Calculated properties

K2PtSeTe (Imm2, orthorhombic) was studied in r²SCAN+rVV10, where its hole eff. mass (a direction) equals 0.79 m₀, its mh* (∥ c) equals 1.9 m₀ and its hole effective mass along the b axis equals 8.9 m₀.
Within r2SCAN, AgAl2Cu (P4/mmm, tetragonal) is found to have a mean ε2 over 800–2500 nm (interband only, no Drude term) of 56.
Within r²SCAN+U shifted to the HSE06 gap, Na2LiMnF6 (P21/c) is found to have a refractive index n at 10° from [100] (λ = 589 nm) of 1.44, a refractive index along the b axis at 589 nm of 1.47 and a principal refractive index at 589 nm (axis inclined 24° to c) of 1.49.
Within r2SCAN, La3MgSn12 (P4/mmm) is found to have an interband part of Im ε(ω) at a photon energy of 3 eV of 12 and an interband part of Im ε(ω) at a photon energy of 5 eV of 5.3.
Within r2SCAN, AuCaZn4 (Cmcm, orthorhombic) is found to have an unscreened Drude ħω_p of 5.65 eV, a smallest principal Drude plasma energy ħω_p of 5.40 eV, a lowest plasmon energy of 11.02 eV, a Q_LSP (−ε′/ε″) at 633 nm of 1.6, a solar absorptance at zero transmittance of 19 % and a luminous transmittance T_lum for a 10 nm thin film of 27 %.
Within r2SCAN, In3Pd (Pnma, orthorhombic) is found to have a cell volume per atom of 21.6 A^3/atom.
Li4O4Pu (C2/m, monoclinic) was studied in r²SCAN+U, where its calculated smallest valence-to-conduction band separation at the same k-point equals 2.16 eV and its calculated band gap including spin-orbit coupling equals 1.89 eV.
CrF6InV (P312, trigonal) was studied in HSE06, where its largest sphere-integrated Cr moment magnitude equals 2.46 μB and its largest sphere-integrated V moment magnitude equals 2.29 μB.
S3ScSnTl (Cmcm, orthorhombic) was studied in HSE06, where its calculated energy band gap equals 0.84 eV.
BrGaHg (P3m1, trigonal) was studied in r²SCAN+rVV10, where its Hg 5d electron count per atom (filled states) equals 9.9, its normalized first moment of the occupied Hg 5d projected density of states about EF equals -7.34 eV, its Ga 4s electron count per atom (filled states) equals 1.9, its normalized first moment of the occupied Ga 4s projected density of states about EF equals -5.28 eV, its Ga 4p electron count per atom (filled states) equals 1.4 and its Br 4p electron count per atom (filled states) equals 5.3.
AgRuF7 (P21/c) was studied in r2SCAN, where its elastic constant C11 equals 30.8 GPa, its elastic constant C12 equals 11.2 GPa, its elastic constant C13 equals 14.9 GPa, its elastic constant C22 equals 32.4 GPa, its elastic constant C23 equals 6.4 GPa and its elastic constant C33 equals 28.5 GPa.
AgBa2Zn2 (C2/m, monoclinic) was studied in r2SCAN, where its intraband plasma frequency equals 2.61 eV, its rms band velocity at the Fermi level equals 3.22 ×10⁵ m/s, its resistivity–mean free path product (ρλ) equals 25.3 ×10⁻¹⁶ Ω m², its smallest intraband plasma frequency equals 2.14 eV, its Drude plasma energy (maximum over directions) equals 2.92 eV and its resistivity–mean free path product along the best axis equals 21.7 ×10⁻¹⁶ Ω m².